DFT results

At the PET-OMat-S+D3(BJ) (machine-learned potential) level, In2AlPAs2 in I-4m2 (remark: without LO-TO splitting) shows a highest zone-center phonon frequency of 356 cm⁻¹.